Calculated properties

1. polar o-Hf0.5Zr0.5O2 with 18.8% of the cations replaced by Al and 4.69% of the O sites left vacant as compensation, stress-free, one Hf13Zr13Al6O61 SQS, monodomain, 1 = long axis, 3 = polarization direction with fluorite as the nonpolar reference: r2SCAN (remark: not checked against measurements) elastic constant C11 292 GPa, elastic constant C22 329 GPa, elastic constant C33 307 GPa, elastic constant C23 102 GPa, elastic constant C13 72 GPa, elastic constant C12 106 GPa
2. wurtzite GaN with 8.33% B on the cation sublattice, (0001) film, -3% biaxial strain, one Ga44B4N48 SQS, single-domain: r2SCAN (remark: not checked against measurements) elastic constant C11 441 GPa, elastic constant C12 185 GPa, elastic constant C13 112 GPa, elastic constant C33 454 GPa, elastic constant C44 99 GPa